compound & symmetry & case & theory & largest long-lived d-shell local moment in the paramagnetic state [μ_B] & highest instantaneous on-site magnetic moment of the d electrons [μ_B] \\
\hline
Cr1 N3 Nb1 W1 & Cm, No. 8 & neutral Cr-site vacancy (V_Cr), cell size N_atoms = 24 & PBEsol+DMFT & 3.124 & 3.374 \\